Computed values

Within PBEsol + dilute-defect thermodynamics, copper dialuminide (CuAl$_2$) (I4/mcm) (Cu-rich by 0.2 at.%) (remark: the same calculation in r2SCAN missed its lab check on diffusion in compounds; a lower path may exist) is found to have an apparent basal-plane diffusion activation energy at 300 °C, Cu antisite–vacancy complex mechanism, formation plus migration of 1.73 eV and an effective E$_a$ of diffusion by the divacancy mechanism at 300 °C, basal plane, sum of formation and migration energies of 3.11 eV.